Crystal	System	Theory	Remark	Φ_(surface+adsorbate) [eV]
Mo(110) slab with a p(2×1) array of O adatoms in threefold-coordinated hollows (½ monolayer)	intact adsorbed (benzene)(1,3-cyclohexadiene)ruthenium, coverage 0.89 per nm²	r²SCAN on r²SCAN+rVV10 geometries	partly dissociated, with a bond stretched by over 18%; at best metastable, as a reacted form is lower	3.92
adsorbate-free Ru (0001) facet	intact adsorbed BuSH, coverage 0.99 per nm²	r²SCAN on r²SCAN+rVV10 geometries	at best metastable, as a reacted form is lower	3.94